Simulation summary

At the LAK level, BaZn2P2 [I4/mmm] shows a density ρ of 4.95 g/cm³ and a decomposition energy (negative if stable) of 18 meV atom⁻¹.

According to r2SCAN+rVV10, O3SeTh2 [P4/nmm, #129] has a density ρ of 9.76 g/cm³, a decomposition energy (negative if stable) of 4 meV atom⁻¹ and a cohesive energy per atom of 7.75 eV/atom.

At the DFT-r2SCAN level, NiPtTa [I4mm, #107] shows a density ρ of 16.48 g/cm³, a decomposition energy (negative if stable) of 3 meV atom⁻¹, a cohesive energy per atom of 6.68 eV/atom and a DOS(E_F) of 0.41 per eV per atom.

At the DFT-r2SCAN level, Pd2RbSb2 [I4/mmm, #139] shows a density ρ of 6.43 g/cm³, a decomposition energy (negative if stable) of 60 meV atom⁻¹, a cohesive energy per atom of 3.29 eV/atom and a DOS(E_F) of 0.49 per eV per atom.

According to DFT-r2SCAN, ordered USe0.75S1.25 [Pm, #6] has a density ρ of 8.49 g/cm³, a decomposition energy (negative if stable) of 9 meV atom⁻¹ and a cohesive energy per atom of 5.43 eV/atom.

According to DFT-r2SCAN, IrNb2OsSn2 [R3m, #160] has a density ρ of 11.15 g/cm³, a decomposition energy (negative if stable) of 40 meV atom⁻¹, a cohesive energy per atom of 6.14 eV/atom and a DOS(E_F) of 0.87 per eV per atom.

At the rev-vdW-DF2 level, NaPSn [P63mc, #186] shows a density ρ of 3.74 g/cm³ and a decomposition energy (negative if stable) of -40 meV atom⁻¹.

At the r2SCAN+rVV10 level, As4BrKO6 [P6/mmm, #191] shows a density ρ of 4.06 g/cm³, a decomposition energy (negative if stable) of -29 meV atom⁻¹ and a cohesive energy per atom of 4.09 eV/atom.